Ir1 Mn1 Sn1 Ti1 (space group F-43m, cubic), (110) surface, 8.7 Å film
functional: r²SCAN
remark: doubtful
net spin moment: 1.00 Bohr magnetons per atom

Ca5 Ga2 In1 (space group I4/mcm, tetragonal)
functional: PET-MAD-S 1.6 (machine-learned potential)
elastic stiffness c44: 21.74 GPa
Voigt-Reuss-Hill Poisson ratio ν_VRH: 0.272

Ge2 Sn3 (space group Cm, monoclinic), Si atom occupying a Ge lattice site (next to 4 Ge and 4 Sn), 25% Si
functional: WC
density of states within about 0.4 eV of the Fermi energy: 0.449 states/eV per atom

TiTaIr2 (space group P4/mmm), (110) surface, 10.2 Å film
functional: LDA
E_vac − EF: 4.76 eV

Ge4 Si1 Sn3 (space group Cm, monoclinic), neutral Ge vacancy (site 8 of 8), 48-atom cell
functional: r²SCAN
remark: doubtful: a label or description may not fit the structure that was computed
density of states within about 0.4 eV of the Fermi energy: 0.154 states/eV per atom

H3 Li1 Mg1 (space group R-3, rhombohedral), (11-20) surface, 5.0 Å film
functional: vdW-DF-cx
valence band maximum below the vacuum level: 4.84 eV

Li2CaBr4 (space group C2/m), Cl substituting for Br (3-fold site), 1 in 20
functional: HSE
a: 13.91 angstrom
b-axis lattice constant: 4.298 angstrom
lattice parameter c: 7.066 angstrom
mean distance between the dopant and the closest atom: 2.350 angstrom
ΔV/V (per-atom volumes): -0.233 %

Al5 Ca4 Ga1 Pt8 Si2 (space group Cmm2, orthorhombic), far pair
functional: GGA-PBEsol
density of states within about 0.4 eV of the Fermi energy: 0.457 states/eV per atom
binding energy Eb of the defect pair (negative for attraction): 0.003 eV

gillardite (H₆Cu₃NiO₆Cl₂)
functional: HSE
calculated maximum bandgap in the neighbourhood of the Fermi energy: 3.411 eV
calculated HOMO-LUMO gap: 3.411 eV
max. atomic spin moment ms: 1.750 μB

F1 H2 Mg1 Rb1 (space group P4/mmm, tetragonal)
functional: HSE
calculated maximum bandgap in the neighbourhood of the Fermi energy: 3.815 eV
calculated HOMO-LUMO gap: 3.815 eV

Cu2 Mg1 S2 Se2 Si1 (space group C2, monoclinic), N atom occupying a S lattice site, 1 in 8
functional: DD-RSH-CAM
remark: doubtful
calculated maximum bandgap in the neighbourhood of the Fermi energy: 1.997 eV

C2 Cs1 K1 (space group Pnma, orthorhombic), (010) surface, 8.8 Å film
functional: HSE
calculated minimum vertical band gap: 3.338 eV